Q: What does DSH give for the point defect Mn_{Fe} in Fe2LiKCs4F12 (R-3m) (1 in 4)?
A: The calculated E_LUMO − E_HOMO is 8.914 eV, the total spin magnetic moment of the cell is 19 Bohr magnetons and the largest single-site spin moment (m_max) is 4.458 Bohr magnetons.

Task: estimate the r2SCAN+rVV10 result for the point defect Sc_{V} in VMoSe2Te2 (P3m1) (1 in 4).
Answer: ΔE_sub -1.0 eV